{"compound": "silver rhodium telluride (AgRhTe2)", "space_group": "#160", "method": "r²SCAN", "V/N [Å³ per atom]": 25.1}
{"compound": "Ti2V5Al", "space_group": "P4/mmm", "method": "r²SCAN", "V/N [Å³ per atom]": 15.3}